InGaAlSb₃ [P2], Ti(In) center, sublattice concentration 1/4 | LDA | calculated gap between filled and empty levels 0.000 eV
Nb3Se5 [P1], S substituting for Se (site 4 of 10), 1 in 30 | HISS+SOC | calculated gap between filled and empty levels 0.000 eV
kesterite-type copper zinc tin sulphide | AM05 | calculated gap between filled and empty levels 0.239 eV
In2Ga6AsSb7 [P1] | optB86b-vdW | calculated gap between filled and empty levels 0.000 eV
In2AsSb [P1] | HSE06 | calculated gap between filled and empty levels 0.188 eV
Sn₅Ge₃Si₄ [P1], Vac(Si)⁰ center (next to 2 Ge, 1 Si and 1 Sn), 24-atom host supercell | HSE06 | calculated gap between filled and empty levels 0.000 eV
In₃PAs₂ [P2₁], Vac(As)⁰ center (site 1 of 2), 24-atom host supercell | HSE06 | calculated gap between filled and empty levels 0.000 eV
Cu₄Hf₃Sn₄ [I4̄2m], Vac(Hf)⁰ center (site 2 of 2), 33-atom host supercell | PBEsol | calculated gap between filled and empty levels 0.000 eV